Q: What does ωB97M-V/SMD//B3LYP-D4 give for the first transition state in the aqueous cleavage of the Si-O bond of SiH(OSiH3)2-OSiH3 (a cluster model of hydrogen silsesquioxane) by H3PO4 (3 further explicit waters, etchant at 1 mol/L, associative path; at this point: Si-O forms)?
A: The Si-O Wiberg bond order (bond to the leaving group) is 0.68, the intrinsic atomic orbital charge on the central Si is 1.62 e, the intrinsic atomic orbital charge on the leaving O is -0.99 e and the Si-O Wiberg bond order (forming bond) is 0.25.

Task: estimate the ωB97M-V/SMD//B3LYP-D4 result for the third transition state (TS3) in the mechanism by which H2SO4 breaks the Si–O bond of Si(OH)3-OSi(OH)3 (a cluster representing SiO2) in water (3 further explicit waters, etchant at 1 mol/L, its parts already together, associative path; at this point: Si-O breaks).
Answer: Si-O Wiberg bond order (bond to the leaving group) 0.21, intrinsic atomic orbital charge on the central Si 1.90 e and intrinsic atomic orbital charge on the leaving O -0.88 e

Task: estimate the ωB97M-V/SMD//B3LYP-D4 result for the second transition state in the aqueous cleavage of the Si-O bond of Si(OH)2F-OSi(OH)3 (a cluster model of SiO2) by NH3 (3 further explicit waters, etchant at 1 mol/L, associative path; at this point: Si-O forms).
Answer: Si-O Wiberg bond order (bond to the leaving group) 0.62, intrinsic atomic orbital charge on the central Si 1.91 e, intrinsic atomic orbital charge on the leaving O -1.04 e and Si-O Wiberg bond order (forming bond) 0.06

Task: estimate the ωB97M-V/SMD//B3LYP-D4 result for the second intermediate in the aqueous cleavage of the Si-O bond of SiF3-OSi(OH)F2 (a cluster model of SiO2) by OH⁻ (3 further explicit waters, etchant at 1 mol/L, associative path; at this point: adduct).
Answer: Si-O Wiberg bond order (bond to the leaving group) 0.64, intrinsic atomic orbital charge on the central Si 2.02 e and intrinsic atomic orbital charge on the leaving O -1.03 e

Task: estimate the ωB97M-V/SMD//B3LYP-D4 result for the first intermediate in the aqueous cleavage of the Si-O bond of SiF2-O in the ring SiF2O(SiH2O)3 (a cluster model of SiO2) by HF with H3O⁺ (3 further explicit waters, etchant at 1 mol/L, its parts already together, associative path; at this point: adduct).
Answer: Si-O Wiberg bond order (bond to the leaving group) 0.64, intrinsic atomic orbital charge on the central Si 2.00 e and intrinsic atomic orbital charge on the leaving O -0.99 e

Q: What does ωB97M-V/SMD//B3LYP-D4 give for the third transition state in the aqueous cleavage of the Si-O bond of Si(OH)F2-OSiH3 (a cluster model of SiO2) by HO2⁻ (keeping its O-O bond) (3 further explicit waters, etchant at 1 mol/L, associative path; at this point: 2 H transfers)?
A: The Si-O Wiberg bond order (bond to the leaving group) is 0.44, the intrinsic atomic orbital charge on the central Si is 1.87 e and the intrinsic atomic orbital charge on the leaving O is -0.94 e.

Q: What does ωB97M-V/SMD//B3LYP-D4 give for the intermediate in the aqueous cleavage of the Si-O bond of Si(SiH3)3-OH (a cluster model of silicon) by F⁻ (3 further explicit waters, etchant at 1 mol/L, associative path; at this point: adduct)?
A: The Si-O Wiberg bond order (bond to the leaving group) is 0.47, the intrinsic atomic orbital charge on the central Si is 0.60 e, the intrinsic atomic orbital charge on the leaving O is -0.87 e and the Si-F Wiberg bond order (new bond) is 0.35.

Task: estimate the ωB97M-V/SMD//B3LYP-D4 result for the first transition state in the aqueous cleavage of the Si-O bond of Si(OSiH3)2F-OSiH3 (a cluster model of SiO2) by HF with acetic acid (3 further explicit waters, etchant at 1 mol/L, its parts already together, associative path; at this point: Si-F forms).
Answer: Si-O Wiberg bond order (bond to the leaving group) 0.72, intrinsic atomic orbital charge on the central Si 1.95 e, intrinsic atomic orbital charge on the leaving O -1.01 e and Si-F Wiberg bond order (forming bond) 0.20